compound  symmetry  system  method  remark  result
AgFe(SeO$_{3}$)$_{2}$(100) slab  Pna2$_{1}$, No. 33  O termination above O, Se, O and Ag  r²SCAN+U  -  outer atoms move out from slab middle (O) 0.35 Å
Na3OCl  Pm-3m  Ca on Na's site  r²SCAN with HSE06 band edges  further charges may be stable  transition level above valence band (+1/0) 3.56 eV; transition level below conduction band (+1/0) 0.02 eV
Na6CdCl8  Fm-3m  O on Cl's site, site 24e at 0.24 0 0, in the growth that favours it most  r²SCAN with HSE06 band edges  -  formation energy with Fermi level in mid gap 2.05 eV
CsCdAuS$_{2}$(111) slab  Cmme, No. 67  a half-occupied layer of Au termination above Cs  r²SCAN+rVV10  -  calculated gap at face 2.13 eV
ScSbSe$_{3}$  R3m, No. 160  Se-on-Sb antisite defect (SeSb), in the growth that favours it most  r²SCAN+rVV10 with HSE06 band edges  further charges may be stable  formation energy with Fermi level at valence band top (charge +1) 1.07 eV; formation energy with Fermi level at valence band top (charge 0) 0.93 eV; formation energy with Fermi level at valence band top (charge -1) 0.94 eV; formation energy with Fermi level at valence band top (charge -3) 1.31 eV
Cd$_{4}$BeSe$_{5}$  I-4, No. 82  vanadium atom occupying a Cd lattice site  r²SCAN+rVV10 with HSE06 band edges  -  zero phonon line (hole capture at charge 0) 1.36 eV; relaxation energy (hole capture at charge 0) 0.43 eV; mean phonon energy (hole capture at charge 0) 25 meV; lower bound on the Huang Rhys factor (hole capture at charge 0) 17.5; classical barrier to nonradiative capture (hole capture at charge 0) 0.51 eV; emission peak if radiative (hole capture at charge 0) 0.93 eV
ordered Hf$_{0.5}$Zr$_{0.5}$O$_{2}$  Pc, No. 7  Zr monovacancy next to an interstitial H atom ($\mathrm{V_{Zr}}$–$\mathrm{H_{i}}$), an ordered alloy  DFT-HSE06  v_Zr–H_i(-5) may not be converged; v_Zr can rearrange into a lower defect  binding energy (positive if they attract) (v_Zr(-4) + H_i(-1) → v_Zr–H_i(-5)) 0.15 eV
BaBPO$_{5}$  P3$_{2}$21, No. 154  interstitial O ($\mathrm{O_{i}}$)  DD-RSH-CAM  -  transition level above valence band (+1/0) 2.07 eV; transition level below conduction band (+1/0) 7.91 eV; transition level above valence band (0/-2) 4.91 eV; transition level below conduction band (0/-2) 5.07 eV